- C6H8BrNO in #14: r²SCAN+rVV10 formation energy -0.27 eV per atom
- IrCu7 in Fm-3m: r²SCAN formation energy 0.03 eV per atom